| compound | space group | theory | formation energy [eV/atom] | experiment |
|---|---|---|---|---|
| NaCaSiO3(OH) | P21, #4 | r2SCANh | -2.6 | - |
| NaLaTa2O7 | I-4m2 | DFT-r2SCAN | -3.2 | - |
| BaLa2MnS5 | I4/mcm | DFT-r2SCAN | -2.2 | - |
| ScTiO | P3m1, #156 | DFT-r2SCAN | -2.0 | - |
| Co3CuN | Pm-3m, #221 | DFT-r2SCAN | 0.0 | - |
| CaSn2O4 | Imma, #74 | DFT-r2SCAN | -2.1 | - |
| SrLaMgSbO6 | Pc | DFT-r2SCAN | -2.9 | - |
| PdCr2O6 | Pnnm, #58 | r2SCAN+U | -1.5 | - |
| CaSiO3 | Pbca | DFT-r2SCAN | -3.2 | CaSiO3 (wollastonite, P-1): formation enthalpy -390.6 kcal/mol (298 K) |
| TlLaSe2 | R-3m | r2SCAN+rVV10 | -1.6 | - |
| Sr3CaO4 | Pm-3m, #221 | r2SCAN+rVV10 | -3.1 | - |
| ScCoAl | Amm2, #38 | DFT-r2SCAN | -0.4 | - |